DFT results

## gamma-Ge3N4 (Fd-3m), electrons
HSE06+SOC results
Seebeck coefficient S at T = 300 K and doping concentration 1e+18 cm⁻³: -449 μV/K
Seebeck coefficient S at T = 300 K and doping concentration 1e+19 cm⁻³: -261 μV/K
Seebeck coefficient S at T = 300 K and doping concentration 1e+20 cm⁻³: -105 μV/K
Seebeck coefficient S at T = 300 K and doping concentration 1e+21 cm⁻³: -28 μV/K

## cesium gold fluoride (CsAu2F7) (C2/c), Mössbauer signal from 197Au nuclei
r2SCAN meta-GGA results
gold quadrupole splitting Δ: -2.83 mm/s
gold electric field gradient (V_zz): -24.8 ×10²¹ V/m²
η of the EFG at Au: 0.70

## Au2InGa3 (P-4m2), 197Au Mössbauer spectrum
r2SCAN meta-GGA results
gold quadrupole splitting Δ: 0.06 mm/s
gold electric field gradient (V_zz): 0.56 ×10²¹ V/m²
η of the EFG at Au: 0.46

## orthorhombic MgGeN2 (Pna21), interstitial Ge
r2SCAN with HSE06 band edges results
remark: further charges may be stable
(2+/4+) transition level above the valence band: 1.92 eV
(2+/4+) transition level below the conduction band: 2.22 eV

## RbFe2AuBr8 (P-1)
r2SCAN+U+rVV10 results
Fe-projected spin moment magnitude from a calculation with spin-orbit coupling: 3.84 μB

## manganese chromium vanadium oxide (MnCr2VO8) (Cmmm)
r2SCAN meta-GGA results
mean Mn spin magnetic moment including the spin polarization it induces: 2.78 μB
mean Cr spin magnetic moment including the spin polarization it induces: 2.33 μB
mean V spin magnetic moment including the spin polarization it induces: 0.33 μB

## calcium hafnium oxide (Ca2Hf7O16) (R-3), hafnium vacancy (V_{Hf}), 18f position, fractional coordinates 0.0, 0.37, 0.89, synthesis conditions most favouring the defect
r2SCAN with HSE06 band edges results
energy of formation for net charge +4 with the electron chemical potential at the VBM: 4.11 eV
energy of formation for net charge +1 with the electron chemical potential at the VBM: 4.50 eV

## hexagonal antiperovskite Ba3SbN, interstitial barium (Ba_{i})
r2SCAN+rVV10 with HSE06 band edges results
no-phonon line energy for hole trapping by the defect in charge state +1: 0.80 eV
relaxation energy for hole capture in charge state +1: 0.23 eV
average phonon energy ⟨ħω⟩ for hole trapping at a defect of charge +1: 28 meV
peak emission energy E_em for hole capture at charge +1 (if radiative): 0.57 eV
luminescence band width at 300 K for capture of a hole by the defect with charge +1: 0.27 eV